According to transition-state theory on optB88-vdW//r2SCAN+rVV10, the reaction Mo(cht)(CO)3 → Mo(cht)(CO)2* + CO (Mo(cht)(CO)3 = tricarbonyl(cycloheptatriene)molybdenum) at a full inhibitor layer of butylphosphonic acid (bound by BuPO3H2 + OH* → PC4H10O3* + H2O; 3.4 per nm²) on OH-terminated amorphous SiO2 (4.1 OH nm⁻²) (1.45 nm² surface unit cell, gas-phase pressure of 10 Pa) (remark: not checked against measurements; from a constrained structure, not a true saddle; one patch of a glass that a learned potential made; the final products' energy is unknown; the slab has a lower form; with estimated vibrations) has a log10 of the net rate per site in s⁻¹ at 150 °C, for this reaction in the absence of competing ones of -37.2, a log10 of the net rate per site in s⁻¹ at 250 °C, for this reaction in the absence of competing ones of -30.4 and a log10 of the net rate per site in s⁻¹ at 350 °C, for this reaction in the absence of competing ones of -25.7.